DFT results

## c-boron arsenide, H in an interstitial position (H$_{i}$), q = +1, point group Cs
PBEsol at r2SCAN's lattice results
length of the H–B bond at the defect center in a supercell of 64 lattice sites with single-k-point sampling: 1.258 Å